Computed values

When gaseous SnMe3(SMe)⁻ (doublet, anion of: (methanethiolato)trimethyltin) is calculated with ωB97X-D3(BJ) (remark: the ion is at best metastable), the largest C–Sn–S bond angle is 164 °.